Compound, Space group, Case, Method, Remark, Result
tetragonal B2Hf3Ir5, "P4/mbm, tetragonal", r2SCAN structure, r2SCAN meta-GGA, -, ρ₀λ product along a (constant mean free path approximation) 304 ×10⁻¹⁶ Ω m²; c-axis ρ₀λ figure of merit in the constant-mean-free-path approximation 5.56 ×10⁻¹⁶ Ω m²; resistivity-mean free path product ρλ in the constant-λ approximation (from the orientationally averaged conductivity) 16.1 ×10⁻¹⁶ Ω m²
gas-phase reaction BH2(iBu) → BH3 + Me2C=CH2, -, -, r2SCAN-D4//ωB97M-V, the same calculation in ωB97M-V missed its lab check; the saddle lies below the separated products, "ΔH‡ (298 K), one step 44.1 kJ mol⁻¹"